r²SCAN predicts that Ru on top of β-Ga2O3(100) has a specific interfacial energy of 3.18 J/m2.

HSE06+SOC predicts that the In0.25Al0.6875Ga0.0625As/GaAs interface grown on GaAs(001) has an electron barrier from the first layer into the second layer of -0.199 eV, a hole barrier from the first layer into the second layer of -0.289 eV, a computed bandgap of the first layer of 1.792 eV and a computed bandgap of the second layer of 1.304 eV.